Calculated properties

[collision-limit rate theory on PW6B95-D3(BJ)//ωB97X-D3(BJ)] gas-phase formation of ScH3 and HCl from ScH2Cl and H2 by protonolysis (remark: the same calculation in ωB97M-V missed its lab check on rates; no saddle was found, and the real rate may be far lower): log10 of an upper bound on the rate constant in cm³ molecule⁻¹ s⁻¹ (100 °C, high-pressure limit) = -40.1, log10 of an upper bound on the rate constant in cm³ molecule⁻¹ s⁻¹ (200 °C, high-pressure limit) = -33.5, log10 of an upper bound on the rate constant in cm³ molecule⁻¹ s⁻¹ (300 °C, high-pressure limit) = -29.2, log10 of an upper bound on the rate constant in cm³ molecule⁻¹ s⁻¹ (400 °C, high-pressure limit) = -26.1
[binary-encounter-Bethe (BEB) theory on G0W0 levels//ωB97X-D3(BJ)] gaseous IrF(CO)3, name: tricarbonylfluoroiridium (remark: not checked against measurements): electron-impact ionization rate coefficient (Maxwellian electrons, kT = 2 eV) = 4e-16 m³/s, electron-impact ionization rate coefficient (Maxwellian electrons, kT = 3 eV) = 3e-15 m³/s, electron-impact ionization rate coefficient (Maxwellian electrons, kT = 5 eV) = 1.9e-14 m³/s, electron-impact ionization rate coefficient (Maxwellian electrons, kT = 10 eV) = 9.9e-14 m³/s
[hybrid DFT (HSE06)] β-Ga2O3 (C2/m), strontium incorporated on the gallium sublattice (Sr_Ga), at the Ga site with 6 O neighbors (average distance 2.00 Å), spin moment 1 μB in the +2 charge state and 2 μB in the +1 charge state (remark: the same atoms are lower as another defect; the spin is unsure; may be a broken-symmetry spin state; the carrier changes its orbital on the way; the host also self-traps holes; from an extrapolated curve; such barriers missed their lab check, and real ones can be far lower): Marcus capture barrier (hole capture at charge +1) = 0.14 eV
[PBEsol at r2SCAN's lattice] Si, boron substitutional complexed with the chromium interstitial (B_Si–Cr_i), q = 0, C3v (remark: further local modes may be missing): bond length B-Si (the shortest at the defect, 64-site cell, one k-point) = 2.063 Å
[PBE0-D3(BJ) on r2SCAN+rVV10 geometries] regular-density glassy SiO2 (structure created by bond switching), one HCl molecule, at one cell's bottleneck, in a ring of 7 Si and 7 O atoms, centred 2.27 Å from the nearest atom of the undisturbed glass, closest contact H to O 1.92 Å (remark: not checked against measurements; the glass is a bond-switching model; the top is approximate, as no saddle converged): barrier to permeation (highest point of the easiest path through the glass, relative to the free gas) = 1.05 eV, barrier to diffusion (highest point of the easiest path through the glass, relative to the lowest site) = 1.40 eV
[hybrid DFT (HSE06)] zircon-type HfO4Si, fluorine incorporated on the oxygen sublattice complexed with nitrogen incorporated on the oxygen sublattice (F_O–N_O), global-minimum configuration found for each charge state (remark: the pair may not be bound; not checked against measurements): change in formation energy at a hydrostatic volume change of -1.5% (charge +2, Fermi level at the valence band top) = 79 meV, change in formation energy at a hydrostatic volume change of +1.5% (charge +2, Fermi level at the valence band top) = -92 meV, change in formation energy at -2% biaxial strain in the (001) plane (charge +2, Fermi level at the valence band top) = -8 meV, change in formation energy at +2% biaxial strain in the (001) plane (charge +2, Fermi level at the valence band top) = -57 meV, change in formation energy at -1% strain under uniaxial stress along [100] in the most favourable orientation (charge +2, Fermi level at the valence band top) = -6 meV, change in formation energy at +1% strain under uniaxial stress along [100] in the most favourable orientation (charge +2, Fermi level at the valence band top) = -28 meV
[rev-vdW-DF2] cyclo[C(CH2O)CHCHCHCH](ads) + O(ads) → cyclo[C(CHO)CHCHCHCH](ads) + OH(ads) on Ir(100): C-H distance in the transition state (breaking bond) = 1.40 Å, H-O distance in the transition state (forming bond) = 1.23 Å, magnitude of the transition state's imaginary frequency (rigid slab) = 1514 cm-1, net Bader charge on the adsorbate in the transition state = -1.05 e, zero-point correction to the forward barrier = -0.18 eV
[rev-vdW-DF2] reaction Ni(acac)2(g) + 8 H2O2(g) → Ni(s) + 10 CO2(g) + 15 H2(g), acac: acetylacetonate (remark: this method missed its lab check, putting depositions too far uphill): electronic reaction energy = -18.84 eV, reaction free energy with each gas at 1 bar (200 °C) = -30.92 eV, reaction free energy with each gas at 1 bar (300 °C) = -32.82 eV, reaction free energy with each gas at 1 bar (400 °C) = -34.75 eV
[PBEsol ΔSCF on r2SCAN geometries] hexagonal La2O3, germanium incorporated on the lanthanum sublattice complexed with nitrogen incorporated on the oxygen sublattice (Ge_La–N_O), charge 0, on the O site with 4 La at 2.37 to 2.45 Å, atom: N with 1 Ge at 1.80 Å and 3 La at 2.49 to 2.67 Å, part of the defect (remark: such values missed their lab check): core-level N 1s binding-energy shift (relative to N on O's site at charge -1) = 1.11 eV
[DFT (r2SCAN)] sapphire (Al2O3), rhenium incorporated on the aluminum sublattice (Re_Al), global-minimum configuration found for each charge state (remark: not checked against measurements): transition level above valence band (+1/0) = 4.06 eV, pressure coefficient of the transition level's height above the valence band (+1/0) = 3 meV/GPa, pressure coefficient of the transition level's depth below the conduction band (+1/0) = 47 meV/GPa
[ωB97M-V/SMD//B3LYP-D4] first transition state for cleavage of the Si-N bond in the silicon nitride cluster model SiF3-NHSi(NH2)3 by aqueous HF2⁻, 3 further explicit waters, etchant at 1 mol/L, associative path; at this point: Si-F forms: Si-N Wiberg bond order (bond to the leaving group) = 0.84, intrinsic atomic orbital charge on the central Si = 2.07 e, intrinsic atomic orbital charge on the leaving N = -1.23 e, Si-F Wiberg bond order (forming bond) = 0.06
[RPBE on r2SCAN geometries] CW2 (P-31m), osmium incorporated on the carbon sublattice (Os_C), most stable of the symmetry-inequivalent sites (remark: not checked against measurements): solution energy (against bulk Os and diamond) = 4.99 eV
[DD-r2SCAN] AlN, aluminum self-interstitial (Al_i), N↑ − N↓ equivalent to 1 μB at q = 0 and 0 μB at q = -1, higher-lying local minimum at q = -1 (remark: such values missed their lab check): relaxation energy (charge 0, from the geometry of charge -1) = 0.90 eV, Huang Rhys factor (charge 0, from the geometry of charge -1) = 18, effective phonon energy (charge 0, along the 0/-1 configuration coordinate) = 43 meV, relaxation energy (charge -1, from the geometry of charge 0) = 0.79 eV, Huang Rhys factor (charge -1, from the geometry of charge 0) = 16, effective phonon energy (charge -1, along the 0/-1 configuration coordinate) = 42 meV
[harmonic transition-state theory on rev-vdW-DF2] surface reaction CH3CH2I(ad) → CH3CHI(ad) + H(ad) on ethylbenzene-modified Ru(0001) (1.3 molecules nm⁻²), 1.59 nm² cell, PhEt: ethylbenzene (remark: this method missed its lab check on clean surfaces' barriers; any barrier to entering the layer is left out; further bonds break past the saddle): log10 of the reaction probability per collision from the gas (300 °C, if the layer doesn't block it) = -3.2
[HSE06 on r2SCAN geometries] amorphous Ga-Zn oxide (Ga:Zn = 1:2), Ga atom (bonded to 4 O at 1.81 to 1.90 Å), defect-free, quenched sample 7 (remark: such values missed their lab check; a learned potential made the glass): quadrupole coupling C_Q of ⁷¹Ga = -18.2 MHz
[DD-r2SCAN] HfO2 (Pca21), Sc on Hf's site next to Si on Hf's site, in its lowest form at each charge (remark: the pair may not be bound; not checked against measurements): relaxation volume (charge -3, Fermi level at the valence band top) = 10.6 Å³, relaxation volume (charge -3, Fermi level at the conduction band bottom) = 5.1 Å³, slope of the formation energy with tensile biaxial strain in the (001) plane (charge -3, Fermi level at the valence band top) = -272 meV/%, slope of the formation energy with tensile strain under uniaxial stress along [100] (charge -3, Fermi level at the valence band top) = -21 meV/%
[r2SCAN ΔSCF on r2SCAN+rVV10 geometries] clean Mo(110), C atom (bonded to 3 H and C; C-C 1.51 Å; one of 3 alike) of intact adsorbed Hf(OEt)4, adsorbed at a surface density of 0.65 × 10¹⁴ per cm² (remark: not checked against measurements; a charge-transfer final state, so the main line may lie higher): core-level C 1s binding-energy shift (relative to C bonded to 3 H and C in gaseous Hf(OEt)4, after adding the adsorbate-free surface's work function) = -0.36 eV, final-state (screening) part of the C 1s shift (relative to C bonded to 3 H and C in gaseous Hf(OEt)4, after adding the adsorbate-free surface's work function) = -1.60 eV
[r2SCAN ΔSCF on r2SCAN+rVV10 geometries] pristine (-111) facet of m-ZrO2, C atom (bonded to 4 F) of intact adsorbed CF4, adsorbed at a surface density of 0.75 × 10¹⁴ per cm² (remark: its lab check passed, but had no case like this; less sure, as electrons probably drifted into a level that the hole pulls down): core-level C 1s binding energy (from the vacuum level of the adsorbate-free surface, calibrated to one measured line) = 301.26 eV
[r2SCAN+rVV10] bare (0001) β-Si3N4, Si atom (bonded to 4 C) of intact adsorbed SiMe4, adsorbed at a surface density of 0.67 × 10¹⁴ per cm² (remark: the surface is metastable, as it has a lower form; at best metastable, as a reacted form is lower): shortest bond length Si-C = 1.85 Å, longest bond length Si-C = 1.98 Å, height above the adsorbate-free surface's top heavy atom = 2.9 Å
[RPBE//rev-vdW-DF2] the reaction AlH(CH3)2* → AlH(CH3)* + CH3* on Al/Sc-terminated Al3Sc(111) precovered with 5.2 I per nm², 1.16 nm² cell (remark: only an estimate, as no saddle converged; it binds differently on the clean surface): energy of the transition state less that on the clean surface, both relative to the gas = 1.31 eV
[DFT (r2SCAN)] Cl-doped GaN (P63mc, 2.78% of N sites substituted, 1.2×10²¹ cm⁻³), non-SOC calculation, ordered array of neutral impurities, host at its undoped r2SCAN lattice constants (remark: not checked against measurements): Fermi level above the conduction band edge (undoped host with as many electrons in jellium) = 1.808 eV
[r2SCAN+rVV10] initially bare cubic TaN(100), after adsorbing 10.4 F per nm², removal of one surface atom as TaF5(g), 0.77 nm² cell (remark: not checked against measurements; an upper bound; r2SCAN+rVV10's magnetism here may be an artefact; the starting surface has a lower form): removal energy (at the easiest site found, with any ligands taken from the surface) = 3.76 eV
[ωB97M-V with measured sublimation enthalpies] the reaction W(C6H6)2(g) + 15 O3(g) → W(s) + C6H6(g) + 6 CO2(g) + 15 O2(g) + 3 H2O(g) (remark: this method missed its lab check): reaction enthalpy at 298 K = -63.38 eV
[ωB97M-V/SMD//B3LYP-D4 with 12 explicit outer waters] aqueous-phase deprotonation reaction [Pd(C2H7NO)(H2O)2]²⁺ → [Pd(C2H6NO)(H2O)2]⁺ + H⁺, ligand, in any protonation state: ethanolamine (remark: this method missed its lab check; the method's mean absolute error on like measurements is 1.6 log units): pKa at 25 °C = 0.6, standard Gibbs energy of reaction at 25 °C = 3.4 kJ/mol
[r2SCAN with a full core hole] amorphous ternary oxide containing indium and zinc in a mole ratio of 1 to 3, O atom (of a hydroxyl; neighbours Zn at 2.01 Å (which has 4 O), Zn at 2.01 Å (5 O), Zn at 2.04 Å (4 O); H at 0.971 Å; 0.97 Å from the defect) at interstitial H (charge +1; as a hydroxyl; nearest metals Zn at 2.2 Å, Zn at 2.3 Å, Zn at 2.5 Å, Zn at 2.7 Å and Zn at 2.7 Å), 1 eV broadening applied, energy calibrant: measured ZnO peak (remark: such values missed their lab check; a learned potential made the glass): onset of the O K-edge absorption (where the cross-section reaches 0.25 Mb) = 533.74 eV, centroid of the O K-edge absorption (over 528 to 548 eV) = 539.68 eV, peak energy of the O K-edge absorption (1st of 2 peaks) = 535.9 eV, peak energy of the O K-edge absorption (2nd of 2 peaks) = 545.5 eV
[rev-vdW-DF2] clean Rh(111), band of the antisymmetric deformation of CH3 bonded to two Rh (mixed with the umbrella of CH3 bonded to two Rh; the higher in wavenumber of 2 such; one mode per cell) at the reacting site after the step AlMe3 → AlMe2* + Me*, in-plane cell area of 1.0 nm² (remark: such values missed their lab check in r2SCAN+rVV10; the product may have lower forms): harmonic wavenumber = 1439 cm-1
[HSE06 + a hydrogenic model with r2SCAN's band mass] zinc blende SZn, aluminum incorporated on the zinc sublattice (Al_Zn) (remark: the host's gap may be too narrow; this method missed its lab check): transition level above valence band (+1/0) = 3.34 eV, transition level below conduction band (+1/0) = 0.04 eV; vs experimental value: SZn (zinc blende, F-43m): defect level below the conduction band = 0.18 eV (single crystal, for Al, donor, heavily doped, carrier density vs temperature)
[r2SCAN-D4//ωB97X-D3(BJ)] CrO2Cl2 + SiH2Cl2 → CrH(O)2Cl + SiHCl3 (gas-phase ligand exchange) (remark: not checked against measurements; a species has a lower, rearranged form): reaction enthalpy at 298 K = 13.5 kJ/mol
[r2SCAN on r2SCAN+rVV10 geometries] amorphous-phase La2Si2O7, reaction La-O + NH3 → La-NH2 + H-O of one molecule with one La-O bond, for cleavage of one typical La–O bond of length 2.64 Å, La center bound to 8 O, departing O bound to 1 Si and 3 La, angles at O of 94°, 98° and 113° to the bond (remark: barely checked against measurements; a learned potential made the glass; other bonds change too; probably about 0.2 eV too low, to judge by coupled cluster on molecules; the search is unsure in glasses with a metal; the attacked bond doesn't fully break; a higher saddle may lie on the way): transition-state energy (relative to the free gas and the empty glass) = 1.99 eV, activation barrier (from the molecule's lowest state beside the bond) = 1.57 eV
[hybrid DFT (HSE06)] HfZrO4 (Pc), vacancy of O next to a vacancy of O, on the O site with 2 Hf + 1 Zr neighbours at a mean 2.11 Å and the O site with 2 Hf + 2 Zr neighbours at a mean 2.19 Å, net spin 1 μB at charge -1 and 0 μB at charge -2, in a metastable form at charge -1 (remark: one charge is never the lowest (negative U)): transition level above valence band (-1/-2) = 4.85 eV, transition level below conduction band (-1/-2) = 0.77 eV
[HISS] nitrogen vacancy near the interface of (0001)-oriented GaN with Al2SiO5, 6.1 Å into the GaN from interface 2, the N face, (000-1), of GaN against Al2SiO5, at a site bonded to 4 Ga, Fermi level at the VBM of GaN, against N2 molecules (remark: one site in one model; not converged with the cell's size; an unsure charge correction; not checked against measurements): formation energy (charge +3) = -2.04 eV
[rev-vdW-DF2] a bilayer of SnSSe (S-Sn-Se from the bottom) on SnS2 in AbC AbC stacking, sites lettered from the bottom, anions in capitals, strained to a common lattice (remark: not checked against measurements): valence band maximum relative to the vacuum above = -6.047 eV, conduction band minimum relative to the vacuum above = -5.278 eV